Calculated properties

α-cristobalite SiO2(101) with 4.9 single silanols per nm², band of the O-H stretch of OH bonded to Hf and Si (one mode per cell) at the reacting site before the step Hf-O-H* + SiCl4 → Hf-O-SiCl3* + HCl (earlier: HfCl4 binds at O-H and loses Cl as HCl, then H2O replaces the grafted group's Cl with OH, releasing HCl (three times)), 1.6 nm² cell by r2SCAN+rVV10 (remark: such values missed their lab check in r2SCAN+rVV10) → band position (harmonic approximation) 3693 cm⁻¹, Morse-corrected vibrational frequency 3501 cm⁻¹, harmonic vibrational frequency upon H-to-D isotopic substitution 2688 cm⁻¹
H/Si(001)-(2×1) (fully covered apart from the reacting sites), band of the Si-Si stretch of SiH3 bonded to Si (mixed with the motion of the slab's own bonds; 2 modes per cell) at the reacting site after the step Si2H6(g) → SiH3* + SiH3* (at the two atoms of one dimer (bare Si and bare Si)), simulation cell of 2.4 nm² by rev-vdW-DF2 (remark: the product may have lower forms) → ω_harm (intensity-weighted mean) 449 cm⁻¹
gaseous SiFI⁻, doublet, anion of: fluoroiodosilylene by ωB97X-D3(BJ) → harm. freq. (mode 1/3, ascending) 156 cm⁻¹, harm. freq. (mode 2/3, ascending) 282 cm⁻¹, harm. freq. (mode 3/3, ascending) 714 cm⁻¹
otherwise H-covered 4H-SiC(11-20), band of the C-Si stretch of SiH3 bonded to C (mixed with the motion of the slab's own bonds; one mode per cell) at the reacting site after the step SiH4(g) → SiH3* + H* (at two bonded surface atoms (bare Si and bare C)), 1.1 nm² cell by PBEsol (remark: the product may have lower forms) → band position (harmonic approximation) 747 cm⁻¹
diamond-cubic Ge in Fd-3m, (O(i)–O(i)) defect complex, at the measured lattice, charge 0, Cs symmetry, local vibrational mode: the 2nd highest of 4, shared by the defect's O and O by RPBE → harmonic vibrational frequency (64-site supercell, single k-point) 692 cm⁻¹
beta-Si3N4, (H(i)–H(i)) defect complex, charge 0, C3h symmetry, local vibrational mode: the only one, mainly a stretch of H-H by PBEsol at r2SCAN's lattice → harmonic wavenumber ν̃ 4213 cm⁻¹
AlN(10-10), with one NH2 on each top Al and one H on each top N, band of the wag of NH2 bonded to Al (one mode per cell) at the reacting site after the step N-H* + HfCl4 → N-HfCl3* + HCl, 0.9 nm² cell by PBEsol (remark: the product may have lower forms; less sure, as it couples to atoms that were held) → band position (harmonic approximation) 499 cm⁻¹
OH/H-terminated GaN(10-10) (one OH on each surface Ga, one H on each surface N), band of the torsion of OH bonded to Ga (mixed with the skeletal bend at NH bonded to three Ga; 6 modes per cell), simulation cell of 1.0 nm² by rev-vdW-DF2 (remark: less sure, as it couples to atoms that were held) → ω_harm (intensity-weighted mean) 494 cm⁻¹
α-Al2O3, (H(i)–O(i)) defect complex, charge -1, C1 symmetry, local vibrational mode: the 3rd highest of 5, shared by the defect's O and H by RPBE at r2SCAN's lattice → harmonic vibrational frequency (80-site supercell, single k-point) 1035 cm⁻¹
hydroxylated monoclinic HfO2(-111), with 2.3 terminal OH and 2.3 bridging OH per nm², band of the skeletal bend at Hf bonded to F and six O (mixed with the skeletal bend at W bonded to five F and two O; Hf-O stretch of OH bonded to two Hf; the 3rd highest in wavenumber of 4 such; 2 modes per cell) at the reacting site after the step O-H* + WF6 → O-WF5* + HF, 1.3 nm² cell by PBEsol (remark: such values missed their lab check in r2SCAN+rVV10; the product may have lower forms; less sure, as it couples to atoms that were held) → ω_harm (intensity-weighted mean) 490 cm⁻¹